V3O(201) (C2/m)
functional: r²SCAN
E_vac − EF: 3.68 eV

PtIn(110) (C2/m)
functional: r²SCAN
E_vac − EF: 4.35 eV

Co2PtGe4As2(10-1) (P2_1/c)
functional: r²SCAN
E_vac − EF: 4.64 eV

AlW2O6 (P42/mnm), (110) surface
functional: r²SCAN
E_vac − EF: 4.14 eV

RuOsP (Pnma), (210) surface
functional: r²SCAN
E_vac − EF: 4.79 eV

CaLaGe3(010) (Cmcm)
functional: GGA-PBEsol
E_vac − EF: 2.42 eV

ZrCd(010) (Cmcm)
functional: GGA-PBEsol
E_vac − EF: 3.82 eV

iron thiochromite(30-1) (C2/m)
functional: r²SCAN
E_vac − EF: 5.18 eV